## rhombohedral Sb3Te2 (R-3m, #166), neutral Sb(Te) center, supercell of 65 atoms
SOGGA results
density of electronic states g(E) within roughly 0.4 eV on either side of the Fermi level: 0.526 states/eV per atom

## monoclinic BaMgSiS4 (P21/m, #11), Sb(Mg) center, sublattice concentration 1/4
DD-r²SCANH results
calculated ε(lowest unoccupied) − ε(highest occupied): 2.190 eV
cell spin magnetic moment: 1 Bohr magnetons
maximum local spin moment: 0.367 Bohr magnetons

## monoclinic HfSTe (P2/m, #10), ultrathin sheet, thickness 1 layer
r²SCAN+D3(BJ) results
enthalpy of formation: -1.33 eV atom⁻¹

## hexagonal Ta3AlB8 (P6/mmm, #191), Nb(Ta) center (site 1 of 2), sublattice concentration 1/12
MS0 results
remark: doubtful: it includes the strain energy of another functional's geometry
substitution energy: -0.37 eV